Computed values

L12 PtNi₃(111) surface [Pm3̄m], film thickness 8.4 Å
functional: DFT (LDA)
remark: doubtful: it includes the strain energy of another functional's geometry
E_surf: 2.65 J m-2

MgAg2 [Immm], (001) surface, 17.7 Å film
functional: DFT (LDA)
E_surf: 1.41 J m-2